Computed values

amorphous Si3N4 surface with 4.3 NH2 nm⁻² and 4.3 NH nm⁻², reaction [CHO2]* + MoCl5 → Cl* + [CHO2]MoCl4 at a full inhibitor layer of HCOOH (bound by HCOOH + NH2* → CHO2* + NH3; 4.3 per nm²), 1.16 nm² of surface per supercell / optB88-vdW//r2SCAN+rVV10 (remark: not checked against measurements; its edge-sharing tetrahedra may be unusually reactive; one patch of a glass that a learned potential made; the slab has a lower form) / ΔETS (vs. separated reactants) 1.03 eV / ΔE‡ (from the adsorbed state) 2.17 eV / E(adsorbed products) − E(separated reactants) -0.78 eV / reaction energy including product desorption, relative to the separated reactants 0.41 eV